Calculations on Pb2Sn2SeS3 (Fmm2) with HSE06 (remark: doubtful: it includes the strain energy of another functional's geometry) yield a mixing energy relative to PbSnS$_2$ and PbSnSe$_2$ in the Pmm2 structure of 2.372 meV atom⁻¹.
With LDA, we obtain for PbSnSeS (C2) (remark: doubtful: the cell and its end members may not have kept one structure) a mixing energy relative to PbSnS$_2$ and PbSnSe$_2$ in the Pmm2 structure of 6.799 meV atom⁻¹.